{"compound": "dissociation of SiCl3N(C(CH3)(NCH3))(CH3)* into Me-amd* and SiCl3* on Si-terminated NiSi2(111)", "system": "Me-amd: N,N'-dimethylacetamidinate", "method": "rev-vdW-DF2", "remark": "this method missed its lab check; only an estimate, as no saddle converged", "ETS − E(gas-phase reactant) [eV]": 0.41}
{"compound": "free pair of neutral beryllium and boron atoms", "system": "lowest electronic state found, head-on collision, vs. center-of-mass energy", "method": "scalar-relativistic PBE0", "remark": "not checked against measurements", "distance of closest approach r0 at E = 1 eV [angstrom]": 1.325, "distance of closest approach r0 at E = 3 eV [angstrom]": 1.219, "distance of closest approach r0 at E = 10 eV [angstrom]": 1.009, "distance of closest approach r0 at E = 30 eV [angstrom]": 0.716, "distance of closest approach r0 at E = 100 eV [angstrom]": 0.4468, "distance of closest approach r0 at E = 300 eV [angstrom]": 0.2816}
{"compound": "SiMe2(NMe2)2 adsorbed on amorphous SiO2 with 4.1 OH per nm²", "system": "coverage 0.69 per nm², intact", "method": "r2SCAN+rVV10", "remark": "one small patch, and a learned potential made the glass; the surface is metastable, as it has a lower form", "q_ads (Bader, net) [e]": 0.17, "change in vacuum level on adsorption [eV]": -0.83}
{"compound": "the reaction CHNH* → CH* + NH* on Si-terminated Mo5Si3(110)", "method": "harmonic transition-state theory on r2SCAN+rVV10//rev-vdW-DF2", "remark": "the same calculation in rev-vdW-DF2 missed its lab check on barriers", "base-10 logarithm of the forward reaction rate constant in s⁻¹ at 200 °C": 3.4, "base-10 logarithm of the forward reaction rate constant in s⁻¹ at 300 °C": 5.2, "base-10 logarithm of the forward reaction rate constant in s⁻¹ at 400 °C": 6.4, "log10 of the reverse rate constant in s⁻¹ at 300 °C, per site at unit coverages": -3.9}
{"compound": "gas-phase dissociation GaPhCl2 → GaPhCl + Cl", "method": "r2SCAN-D4//ωB97X-D3(BJ)", "remark": "not checked against measurements", "bond dissociation energy (BDE) at 0 K [eV]": 4.37}
{"compound": "CH3-terminated Si(111) (one CH3 per surface Si atom)", "system": "band of the umbrella of CH3 bonded to Si (9 modes per cell), 1.2 nm² supercell", "method": "DFT-PBEsol", "remark": "not checked against measurements", "surface-normal component of the infrared intensity per cell [km/mol]": 60}
{"compound": "amorphous InGaZnO4", "system": "Zn atom (bonded to 5 O; 2.97 Å from the defect) at interstitial H (charge -1; as H on metal; nearest metals Zn at 1.6 Å, Ga at 1.7 Å, Zn at 3.0 Å, Zn at 3.2 Å and Ga at 3.3 Å)", "method": "DFT (r2SCAN)", "remark": "such values missed their lab check; a learned potential made the glass; usually not the lowest form at this charge; the sign means little, as η is near 1", "QCC C_Q for Zn-67 [MHz]": -12.2, "ηQ": 0.99}
{"compound": "H-transfer step from adsorbed CH2 to the Ru(0001) surface, CH2* → CH* + H*", "method": "harmonic transition-state theory on r2SCAN+rVV10//rev-vdW-DF2", "remark": "the same calculation in rev-vdW-DF2 missed its lab check on barriers", "base-10 logarithm of the forward reaction rate constant in s⁻¹ at 200 °C": 12.9, "base-10 logarithm of the forward reaction rate constant in s⁻¹ at 300 °C": 13.0, "base-10 logarithm of the forward reaction rate constant in s⁻¹ at 400 °C": 13.0, "log10 of the reverse rate constant in s⁻¹ at 300 °C, per site at unit coverages": 6.9}
{"compound": "gas-phase reaction Si(CH2tBu)(OMe)3 → Si(OMe)3 + CH2tBu", "method": "a collision-limit estimate on CCSD(T)//PBE0-D3(BJ)", "remark": "not checked against measurements", "upper limit of log10 k∞ (k∞ in s⁻¹) at 200 °C": -22.7, "upper limit of log10 k∞ (k∞ in s⁻¹) at 300 °C": -15.1, "upper limit of log10 k∞ (k∞ in s⁻¹) at 400 °C": -9.7}
{"compound": "Nb", "space_group": "Im-3m", "system": "Co on Nb's site at the top of the slip by 1/2[1-11] on (110)", "method": "RPBE on r2SCAN geometries", "remark": "not checked against measurements; this method finds another magnetic state", "ΔE_seg (site adjacent to the fault plane, nearest position, negative = segregation favored) [eV]": 0.035, "E_seg at the most stable site near the fault, negative for binding [eV]": 0.026}
{"compound": "surface reaction cyclo[CCCH2CH2CCH(O)CH2CH2](ads) → cyclo[CCCH2CH2CH(O)CCHCH2](ads) + H(ads) on Ir(211)", "method": "r2SCAN+rVV10//rev-vdW-DF2", "remark": "the same calculation in rev-vdW-DF2 missed its lab check", "activation energy (Ea) relative to the adsorbed reactant state [eV]": 0.50}
{"compound": "a shorted capacitor of wurtzite Al0.75Sc0.25N (0001) between C-ended TaC(111) electrodes", "system": "8 cation planes thick, ordered alloy with zigzag chains of the rarer cation, rock-salt TaC strained to fit the film, abrupt single-domain model", "method": "TASK on r2SCAN+rVV10 geometries", "remark": "the same calculation in HSE06 missed its lab check", "electron barrier height for polarization directed away from the interface [eV]": 2.53, "Φn (P pointing toward the interface) [eV]": 3.37, "p-type SBH (polarization away from the interface) [eV]": 2.36, "φBp at the interface where P points from the film into the electrode [eV]": 1.51}